Simulation summary

Within optB86b-vdW, a 6-layer MoS$_2$ film with layer sequence AbA BcB AbA BcB CaC BcB (anion sites in capitals, lettered from the bottom) (registry given bottom first, anions in caps) (remark: not checked against measurements) is found to have a difference in mean electrostatic potential at the atomic sites (layer 2 minus layer 1, counted from the bottom) of -48.6 mV, a difference in mean electrostatic potential at the atomic sites (layer 3 minus layer 2, counted from the bottom) of 56.7 mV, a difference in mean electrostatic potential at the atomic sites (layer 4 minus layer 3, counted from the bottom) of -58.3 mV, a difference in mean electrostatic potential at the atomic sites (layer 5 minus layer 4, counted from the bottom) of -57.9 mV and a difference in mean electrostatic potential at the atomic sites (layer 6 minus layer 5, counted from the bottom) of 48.6 mV.